DFT results

Formula & Space group & System & Method & Remark & Result \\
\hline
the I2 stacking fault on (0001) in a random hcp Ru0.833W0.167 alloy & - & without segregation & DFT-r2SCAN & this method missed its lab check & fault energy 507 mJ/m² \\
ZnGaInO4 & P2/m, #10 & Zn-on-In antisite defect, cations ordered, In site, first shell of 6 O with mean distance 2.19 Å, m_tot = 1 μB at q = 0 and 0 μB at q = -1, metastable (not lowest-energy) state at q = -1 & HISS & such values missed their lab check & relaxation energy (charge 0, from the geometry of charge -1) 0.92 eV; Huang Rhys factor (charge 0, from the geometry of charge -1) 33; effective phonon energy (charge 0, along the 0/-1 configuration coordinate) 23 meV; relaxation energy (charge -1, from the geometry of charge 0) 1.43 eV; Huang Rhys factor (charge -1, from the geometry of charge 0) 47; effective phonon energy (charge -1, along the 0/-1 configuration coordinate) 27 meV \\